formula  case  method  remark  E_des of the gaseous product [eV]
amorphous SiO2 with 4.1 OH per nm²  etch step (*O)SiF3 + PF5(g) → *OPF4 + SiF4(g) (PF5 breaking the last Si-O back bond; once the site has reacted with 2 HF), at the Si that starts bonded to F at 1.56, F at 1.57, F at 1.57 and O at 1.60 Å, whose 1.60 Å bond breaks, 1.45 nm² cell  HSE06-D3(BJ)//r2SCAN+rVV10  not checked against measurements; a better way to the gas may need less; one patch of a glass that a learned potential made; one site of one small amorphous model; the surface is metastable, as it has a lower form  0.23